Calculated properties

r²SCAN predicts that tetragonal GaInCu2Pt4 (space group I4/mmm) has an average volume per atom of 14.8 Å^3/atom.